First-principles data

r2SCAN+rVV10 gives hexagonal BN (0001)/fcc Pd (111) (remark: this method missed its lab check) a static permittivity of the film's bulk crystal along the normal of 3.34 and an electronic permittivity of the film's bulk crystal along the normal of 2.77.
r2SCAN+rVV10 predicts that fcc Pt (100)/c-BN (110) (remark: this method failed a lab check: work of separation) has a work of separation of 1.99 J/m².